Simulation summary

Compound & Space group & Theory & Total magnetic moment per atom [Bohr magnetons per atom] \\
\hline
Cs2HgI4 & Pnma & r2SCAN+rVV10 & 0.0 \\
NaMnP & Pnma & DFT (r2SCAN) & 0.0 \\
Lu₆PtI₁₀ & P1̄ & r2SCAN+rVV10 & 0.0 \\
LaTiBO₅ & P3₁ & DFT (r2SCAN) & 0.0 \\
MnCo₄Ni & P6̄ & DFT (r2SCAN) & 1.9 \\
Y₂O₂Se & P3̄m1 & DFT-PBE & 0.0 \\
ScMn₂FeIr₄ & Cmmm & DFT (r2SCAN) & 1.6 \\
MoReN & P6₃mc & DFT (r2SCAN) & 0.0 \\
Na7NbSiSe8 & P-4 & DFT (r2SCAN) & 0.0 \\
KNa₃FeO₅ & P1̄ & r2SCAN+U & 0.0 \\
Ba2(NO3)(OH)3 & P-62m & DFT-PBE & 0.0 \\
AuXeF₃ & Cm & r2SCAN+D4 & 0.0 \\
KFeCr₂O₈ & C2/m & r2SCAN+U & 0.0 \\
LaPdIn & P-62m & DFT-PBE & 0.0 \\
SrPdAs & P6₃/mmc & DFT (r2SCAN) & 0.0 \\
half-Heusler YNiSb & - & DFT (r2SCAN) & 0.0 \\